DFT results

α-quartz SiO2(0001) with 9.7 geminal OH groups per nm², etch step (*O)2Si(OH)2 + HF(g) → (*O)2SiF(OH) + H2O(g) (HF replacing OH, with a neighbouring group of the surface as the proton's relay), lateral cell area of 1.44 nm² | ωB97M-V//r²SCAN+rVV10 with a CCSD(T) cluster correction (remark: r2SCAN+rVV10 missed its lab check on barriers; a lower path may exist) | E(TS) − E(adsorbed state) 1.45 eV | ΔETS (relative to the separated reactants) 1.00 eV | barrier for the reverse step, starting from the adsorbed products 1.45 eV